Computed values

BaNiGa (P213) | r²SCAN | 5p orbital population per Ba atom (occupied states) 5.9 | occupied Ba 5p band center relative to the Fermi level -13.72 eV | 3d orbital population per Ni atom (occupied states) 9.0 | occupied Ni 3d band center relative to the Fermi level -1.56 eV | 4s orbital population per Ga atom (occupied states) 1.5 | occupied Ga 4s band center relative to the Fermi level -6.15 eV
La3Sc2Ga3O12 (Ia-3d) | r²SCAN | electron effective mass 0.50 m_0
Al8Au4CaSi (I4/mmm) | r²SCAN | density of electronic states at ε_F 0.22 per eV per atom
PuGaPbO5 (C2/c) | HSE06 | calculated E_g 2.28 eV
vanadium diselenide (P-6m2) | r2SCAN+rVV10 | net magnetization 0.00 Bohr magnetons per atom
C15H22N2 (P21) | r2SCAN+rVV10 | m_e* (DOS) 8.9 m_0 | effective DOS N_c (T = 300 K) 6.6e+20 cm^-3 | splitting between the lowest and second-lowest conduction bands 0.00 eV | hole eff. mass 15 m_0 | m*_DOS,h 7.8 m_0 | N_V (300 K) 5.5e+20 cm^-3
Rh3Sc4Ge (Pmmm) | r²SCAN | nearest-neighbour Sc–Rh distance 2.76 Å | nearest-neighbour Sc–Ge distance 2.80 Å
C20H16N2O2 (P-1) | r2SCAN+rVV10 | formation enthalpy 0.08 eV per atom
Sr2NiPtAl4 (Amm2) | r²SCAN | average QTAIM atomic volume of Sr 20.4 Å3 | average QTAIM atomic volume of Ni 29.2 Å3 | average QTAIM atomic volume of Pt 38.6 Å3 | average QTAIM atomic volume of Al 16.1 Å3
Ni2In-type rubidium sulphide (P63/mmc) | r2SCAN+rVV10 | elastic shear modulus 10.1 GPa | modulus of elasticity in tension 26.3 GPa | lateral contraction ratio ν 0.30 | D_calc 3.55 g cm⁻³ | bulk modulus B 20.8 GPa | universal anisotropy 1.2 [experiment: Rb2S (Fm-3m): density = 2.91 g/cm³ (293 K)]
Ba2Pt8P (Amm2) | r²SCAN | lightness (L*) 80 | a* 0.00 | CIELAB b* (+ yellow, − blue) 4 | CIE 1976 a,b chroma 4
Sr2LiIO6 (Fm-3m) | r²SCAN | electron effective mass 0.68 m_0